Compound, System, Theory, Remark, Oxygen-17 quadrupolar coupling C_Q [MHz]
reduced-density amorphous InGaZnO₄ (ρ = 4.75 g cm⁻³), "O atom (bonded to 2 In and 1 Ga at 1.84 to 2.13 Å), defect-free, quenched sample 4", r2SCAN with semicore states, such values missed their lab check; a learned potential made the glass, 4.51